First-principles data

DFT (PBE) gives a sheet of MoSTe (+1% uniaxial strain along a shortest lattice vector) an energy relative to the unstrained cell of 0.911 meV/atom and a uniaxial stress, positive in tension of 0.949 N/m.
SevenNet-0 (machine-learned potential) predicts that ScTlS2 (space group P63/mmc) (+3.6% shear strain between [0001] and [1-100]) has an energy relative to the unstrained cell of 1.132 meV/atom and a shear stress of 0.438 GPa.
PET-OMat-S (machine-learned potential) predicts that a sheet of ordered Sn$_{0.75}$Ge$_{0.25}$S$_2$ (+3% uniaxial strain along a shortest lattice vector, other dimensions held) has an energy relative to the unstrained cell of 6.872 meV/atom and a uniaxial stress, positive in tension of 1.844 N/m.
PBE+D3(BJ) gives cubic caesium lead fluoride (space group Pm$\bar{3}$m, #221) (+1% uniaxial strain along [111], other dimensions held) an energy relative to the unstrained cell of 0.702 meV/atom and a uniaxial stress, positive in tension of 0.545 GPa.
SevenNet-0 (machine-learned potential) gives LaAlSi (space group I4$_1$md, #109) (+2.4% biaxial strain in the (001) plane) an energy relative to the unstrained cell of 8.116 meV/atom and a mean in-plane stress, positive in tension of 2.257 GPa.
r2SCAN meta-GGA gives Ba$_4$Zr$_3$SnO$_{12}$ (space group P4/mmm, #123) (-1% biaxial strain in the (001) plane) an energy relative to the unstrained cell of 3.280 meV/atom and a mean in-plane stress, positive in tension of -3.661 GPa.
PET-OMAD-S (machine-learned potential) gives lead zirconate titanate 50/50 (Pb$_2$ZrTiO$_6$) (space group I4mm, #107) (-2% biaxial strain in the (001) plane) an energy relative to the unstrained cell of 6.510 meV/atom and a mean in-plane stress, positive in tension of -3.540 GPa.
PET-MAD-S 1.6 (machine-learned potential) gives 10H-zinc monosulfide (-3% uniaxial strain along [1-100], other dimensions held) an energy relative to the unstrained cell of 7.041 meV/atom and a uniaxial stress, positive in tension of -3.895 GPa.
DFT (PBEsol) gives LiNbO3-type zinc tin trioxide (+2% uniaxial strain along [11-20], other dimensions held) (remark: doubtful) an energy relative to the unstrained cell of 3.965 meV/atom.
MACE-MPA-0 (machine-learned potential) gives CoNi$_2$Ge$_6$ (space group I4/mmm, #139) (+1% biaxial strain in the (001) plane, other dimensions held) an energy relative to the unstrained cell of 2.563 meV/atom and a mean in-plane stress, positive in tension of 2.532 GPa.
PET-OMAD-S (machine-learned potential) predicts that Ga$_2$AlP$_3$ (space group P3m1, #156) (+1% uniaxial strain along [0001]) has an energy relative to the unstrained cell of 0.840 meV/atom and a uniaxial stress, positive in tension of 1.360 GPa.
SCAN predicts that marcasite-type ruthenium diantimonide (-1.2% biaxial strain in the (001) plane) has an energy relative to the unstrained cell of 6.636 meV/atom and a mean in-plane stress, positive in tension of -4.213 GPa.
MACE-MPA-0+D3(BJ) (machine-learned potential) gives SrHgPBr (space group Pmm2, #25) (-1% uniaxial strain along [010]) an energy relative to the unstrained cell of 0.794 meV/atom and a uniaxial stress, positive in tension of -0.833 GPa.
r2SCAN meta-GGA gives ZnCu2 (space group I4/mmm) (+2% biaxial strain in the (001) plane) (remark: doubtful) an energy relative to the unstrained cell of 0.940 meV/atom.
EAM (force field) predicts that CoNi$_2$Cu$_3$ (space group Pmmm, #47) (-2% uniaxial strain along [010]) has an energy relative to the unstrained cell of 1.476 meV/atom and a uniaxial stress, positive in tension of -2.006 GPa.
r2SCAN meta-GGA gives ordered Hf$_{0.5}$Ti$_{0.5}$O$_2$ (space group P2$_1$, #4) (+2% uniaxial strain along [001]) an energy relative to the unstrained cell of 2.881 meV/atom and a uniaxial stress, positive in tension of 4.878 GPa.
DFT-LDA predicts that YScIn2N4 (space group Cm) (+1% biaxial strain in the (100) plane) has an energy relative to the unstrained cell of 3.059 meV/atom and a mean in-plane stress, positive in tension of 3.884 GPa.
SevenNet-0 (machine-learned potential) predicts that Mg$_4$CdZnO$_6$ (space group P$\bar{3}$m1, #164) (-1% uniaxial strain along [11-20]) has an energy relative to the unstrained cell of 0.625 meV/atom and a uniaxial stress, positive in tension of -1.938 GPa.
MACE-MPA-0 (machine-learned potential) predicts that CoPt$_3$Ge$_4$ (space group Pm, #6) (-0.8% biaxial strain in the (010) plane) has an energy relative to the unstrained cell of 1.107 meV/atom and a mean in-plane stress, positive in tension of -1.399 GPa.
SevenNet-0 (machine-learned potential) predicts that ordered Sn$_{0.5}$Si$_{0.5}$O$_2$ (space group C2, #5) (+3% biaxial strain in the (100) plane, other dimensions held) has an energy relative to the unstrained cell of 6.519 meV/atom and a mean in-plane stress, positive in tension of 1.924 GPa.
PET-OMAD-S (machine-learned potential) predicts that Cu$_4$In$_3$AlO$_8$ (space group P2/m, #10) (-1% uniaxial strain along [001]) has an energy relative to the unstrained cell of 0.898 meV/atom and a uniaxial stress, positive in tension of -2.279 GPa.
r2SCAN meta-GGA gives gallium mononitride (GaN) (+3.6% biaxial strain in the (0001) plane, other dimensions held) an energy relative to the unstrained cell of 40.77 meV/atom and a mean in-plane stress, positive in tension of 14.81 GPa.
SevenNet-l3i5 (machine-learned potential) gives niobium monoarsenide (NbAs) (space group I4$_1$md, #109) (+3.6% uniaxial strain along [001], other dimensions held) an energy relative to the unstrained cell of 13.51 meV/atom and a uniaxial stress, positive in tension of 6.457 GPa.
DFT (PBEsol) predicts that B6P (space group R-3m) (+2% biaxial strain in the (10-10) plane) has an energy relative to the unstrained cell of 10.16 meV/atom and a mean in-plane stress, positive in tension of 9.146 GPa.
rVV10 gives Ga$_2$AlB$_2$N$_5$ (space group Imm2, #44) (-1.2% biaxial strain in the (001) plane) an energy relative to the unstrained cell of 3.415 meV/atom and a mean in-plane stress, positive in tension of -5.100 GPa.
PET-OMAD-S (machine-learned potential) gives TiMoCoAu (space group P4mm, #99) (-0.8% biaxial strain in the (001) plane) an energy relative to the unstrained cell of 1.773 meV/atom and a mean in-plane stress, positive in tension of -2.441 GPa.
MACE-MPA-0 (machine-learned potential) predicts that CoPd$_2$Ni (space group P4/mmm, #123) (-1.5% biaxial strain in the (110) plane) has an energy relative to the unstrained cell of 6.325 meV/atom and a mean in-plane stress, positive in tension of -5.134 GPa.
DFT (PBEsol) predicts that sodium metaantimonite (NaSbO$_2$) (space group P4mm, #99) (+2% biaxial strain in the (110) plane, other dimensions held) has an energy relative to the unstrained cell of 4.168 meV/atom.
SevenNet-0 (machine-learned potential) gives Zr$_2$VRu$_3$Si$_3$ (space group Amm2, #38) (+2% biaxial strain in the (001) plane) an energy relative to the unstrained cell of 7.043 meV/atom and a mean in-plane stress, positive in tension of 3.635 GPa.
SevenNet-0 (machine-learned potential) gives Nb$_3$VO$_8$ (space group P2/m, #10) (-3% biaxial strain in the (001) plane) an energy relative to the unstrained cell of 9.736 meV/atom and a mean in-plane stress, positive in tension of -4.202 GPa.
r2SCAN meta-GGA gives Li$_2$Cu$_2$NCl (space group Immm, #71) (+1.5% biaxial strain in the (010) plane) an energy relative to the unstrained cell of 1.348 meV/atom and a mean in-plane stress, positive in tension of 0.875 GPa.
DFT (PBEsol) predicts that rubidium auride (RbAu) (space group Pm$\bar{3}$m, #221) (-4.5% biaxial strain in the (001) plane) has an energy relative to the unstrained cell of 9.602 meV/atom and a mean in-plane stress, positive in tension of -1.033 GPa.